First-principles data

Calculations on a gain peak (mostly the O-H stretch of hydrogen-bonded OH bonded to Si; the higher in wavenumber of 2 such) in the infrared difference spectrum (after less before, reacting groups only, field normal to the surface, 20 cm-1 line width) of the step O-H* + Hf(OMe)4 → O-Hf(OMe)3* + MeOH on α-cristobalite SiO2(101) with 4.9 single silanols per nm² (1.6 nm² cell) with r²SCAN+rVV10 (remark: not checked against measurements; the product may have lower forms) yield a gain in integrated IR intensity per cell, taken as that of one line of matching height of 320 km/mol. Calculations on a gain peak (mostly the antisymmetric deformation of CH3 bonded to N) in the infrared difference spectrum (after less before, reacting groups only, field normal to the surface, 20 cm-1 line width) of the step O-H* + Hf(NEtMe)4 → O-Hf(NEtMe)3* + HNEtMe on Si(100)-(2×1):H,OH (one of each per dimer, OH at the same end of every dimer in a row) (A_cell = 1.2 nm²) with r²SCAN+rVV10 (remark: not checked against measurements; this method's intensities are noisy on Si and Ge, and weak ones by twofold or more; the product may have lower forms) yield a gain in integrated IR intensity per cell, taken as that of one line of matching height of 6.6 km/mol.